Computed values

| formula | symmetry | system | method | remark | solute-vacancy binding energy (positive if they attract) [eV] |
|---|---|---|---|---|---|
| Ru2Al3 | I4/mmm | vacancy-mediated Mo diffusion, replacing aluminum, with an aluminum-site vacancy as its partner | PBEsol on r2SCAN geometries | not checked against measurements | 0.22 |
| niobium mononitride (NbN) | P-6m2 | vacancy-mediated Y diffusion, replacing niobium, with a niobium-site vacancy as its partner | optB86b-vdW on r2SCAN geometries | not checked against measurements | 0.70 |
| Ti2AlN | P63/mmc | vacancy-mediated Ir diffusion, replacing aluminum, with an aluminum-site vacancy as its partner | optB86b-vdW on r2SCAN geometries | not checked against measurements | 0.03 |
| OsAl | Pm-3m | Y migration by the vacancy mechanism, on Al's site, paired with a vacancy of Al | PBEsol on r2SCAN geometries | not checked against measurements; in the lowest pair an atom of Os has filled the Al vacancy and left its own site empty | 0.68 |
| titanium disilicide (TiSi2) | Cmcm | vacancy-mediated Ta diffusion, replacing titanium, paired with a titanium vacancy, with a < c < b | RPBE on r2SCAN geometries | not checked against measurements | 0.16 |
| CoSi2 | Fm-3m | Bi migration by the vacancy mechanism, on Si's site, paired with a vacancy of Si | optB86b-vdW on r2SCAN geometries | not checked against measurements; the host rearranges differently round the pair and the lone vacancy | 1.32 |
| Mo3Al | Pm-3n | vacancy-mediated Ge diffusion, starting from Ge_Mo + V_Mo, lowest-energy pair with Ge moved to the Al site | RPBE on r2SCAN geometries | not checked against measurements; the host rearranges differently round the pair and the lone vacancy | 1.34 |
| NbSi2 | P6222 | Mo migration by the vacancy mechanism, on Nb's site, paired with a vacancy of Nb | RPBE on r2SCAN geometries | not checked against measurements | 0.18 |
| dititanium nitride (Ti2N) | P42/mnm | vacancy-mediated Bi diffusion, replacing titanium, with a titanium-site vacancy as its partner | PBEsol on r2SCAN geometries | not checked against measurements; the host rearranges differently round the pair and the lone vacancy | 2.80 |
| RuTi | Pm-3m | vacancy-mediated Ge diffusion, replacing titanium, with a titanium-site vacancy as its partner | RPBE on r2SCAN geometries | not checked against measurements | 0.03 |
| dinickel silicide (Ni2Si) | Pnma | vacancy-mediated Mg diffusion, Ni-site species + V_Ni pair, cell setting with b < a < c | PBEsol on r2SCAN geometries | not checked against measurements | 0.31 |
| rhodium aluminide (RhAl) | Pm-3m | vacancy-mediated W diffusion, replacing aluminum, with an aluminum-site vacancy as its partner | optB86b-vdW on r2SCAN geometries | not checked against measurements | 0.26 |
| IrAl | Pm-3m | Nb migration by the vacancy mechanism, on Al's site, paired with a vacancy of Al | optB86b-vdW on r2SCAN geometries | not checked against measurements; may not be converged with the cell's size | 0.25 |
| divanadium nitride (V2N) | P-31m | vacancy-mediated Zn diffusion, occupying the V lattice site, associated with a missing V atom | r2SCAN meta-GGA | not checked against measurements; a structure wasn't relaxed in its final electronic state | 0.19 |
| Nb4N3 | I4/mmm | vacancy-mediated Au diffusion, replacing niobium, with a niobium-site vacancy as its partner | optB86b-vdW on r2SCAN geometries | not checked against measurements; a lower resting form in this method isn't counted | 0.73 |
| ZrSi2 | Cmcm | Ta migration by the vacancy mechanism, on Zr's site, paired with a vacancy of Zr, axes c < a < b | optB86b-vdW on r2SCAN geometries | not checked against measurements | 0.27 |